At the r²SCAN+rVV10 level, Ag2CdSnSeS3 in Pc, monoclinic shows a total magnetic moment per atom of 0.00 μB per atom. At the r2SCAN meta-GGA level, Mn5Al in P-3m1, trigonal shows a total magnetic moment per atom of 0.60 μB per atom. According to DFT (PBEsol), CuTaO3 in C2/m, monoclinic has a total magnetic moment per atom of 0.00 μB per atom. According to r²SCAN+rVV10, Zn3BeS4 in I-42m has a total magnetic moment per atom of 0.00 μB per atom. According to r²SCAN+rVV10, La2Rh3Sn5 in Ibam, orthorhombic (remark: the magnetic order is undecided) has a total magnetic moment per atom of 0.00 μB per atom. According to r2SCAN meta-GGA, Pb6SnO8 in F-43m, cubic has a total magnetic moment per atom of 0.00 μB per atom. At the r2SCAN meta-GGA level, ZrTi4N6 in Cmcm, orthorhombic shows a total magnetic moment per atom of 0.00 μB per atom. At the r²SCAN+rVV10 level, Ni2Te4Br in R-3m, rhombohedral shows a total magnetic moment per atom of 0.00 μB per atom. At the HSE06 hybrid DFT level, Sr5Ga6O14 in Cmc21 shows a total magnetic moment per atom of 0.00 μB per atom. According to HSE06 hybrid DFT, CuGa5Te8 in P-42m has a total magnetic moment per atom of 0.00 μB per atom. According to r2SCAN meta-GGA, CrTiTaO6 in P4_2nm, tetragonal has a total magnetic moment per atom of 0.00 μB per atom. At the r2SCAN meta-GGA level, Ti2W2C3 in C2/m, monoclinic shows a total magnetic moment per atom of 0.00 μB per atom. At the HSE06 hybrid DFT level, SrNdAlO4 in I4mm, tetragonal (remark: 4f moments left out) shows a total magnetic moment per atom of 0.00 μB per atom. According to HSE06 hybrid DFT, Ba2SrWO6 in R-3, rhombohedral has a total magnetic moment per atom of 0.00 μB per atom. According to r²SCAN+U, Ca4Mn3SbO12 in P-1, triclinic has a total magnetic moment per atom of 0.50 μB per atom. At the r²SCAN+rVV10 level, InSbSe in Pnma, orthorhombic shows a total magnetic moment per atom of 0.00 μB per atom.